Simulation summary

With r²SCAN, we obtain for orthorhombic Ni6La5 in #65 an enthalpy of formation of -0.3 eV per atom.
Calculations on Sc5CuIn4 in P4/mmm with r²SCAN yield an enthalpy of formation of -0.5 eV per atom.
Calculations on monoclinic PdNi3Co in #11 with r²SCAN yield an enthalpy of formation of 0.1 eV per atom.
Calculations on orthorhombic Al5PdNiCa in #44 with r²SCAN yield an enthalpy of formation of -0.6 eV per atom.
With r²SCAN, we obtain for MnCo4Ni8 in C2/m an enthalpy of formation of 0.0 eV per atom.
With r²SCAN, we obtain for orthorhombic Ga2MgSr6 in #71 an enthalpy of formation of -0.2 eV per atom.
Calculations on VMnAs2 in Pnnm with r²SCAN yield an enthalpy of formation of -0.5 eV per atom.
With r²SCAN+rVV10, we obtain for monoclinic C6H18F4O2P2Si in #14 an enthalpy of formation of -0.9 eV per atom.
With r²SCAN, we obtain for SrPd8Zn4 in I4/mmm an enthalpy of formation of -0.5 eV per atom.
With r²SCAN+U, we obtain for monoclinic FeBi6P2O14F2 in #15 an enthalpy of formation of -1.9 eV per atom.
With r²SCAN, we obtain for monoclinic SrFrAsO4 in #11 an enthalpy of formation of -2.2 eV per atom.
With r²SCAN, we obtain for hexagonal TiZrSbP in #186 an enthalpy of formation of -1.1 eV per atom.
With r²SCAN, we obtain for orthorhombic Sn3Sc2 in #43 an enthalpy of formation of -0.5 eV per atom.
With r²SCAN+rVV10, we obtain for orthorhombic MgYKTe3 in #63 an enthalpy of formation of -1.4 eV per atom.
Calculations on CsNaNpI6 in P-31c with r²SCAN+U yield an enthalpy of formation of -1.4 eV per atom.
With r²SCAN, we obtain for cubic GaIrV6 in #200 an enthalpy of formation of -0.4 eV per atom.